Q: What does DFT-r2SCAN give for the (100) surface of In1 N1 Ti3 (space group Pm-3m) (remark: on the Ti2N side of (100), next to Ti)?
A: The energy of dissociatively adsorbed H2O with adjacent fragments, using the r²SCAN functional is -2.28 eV.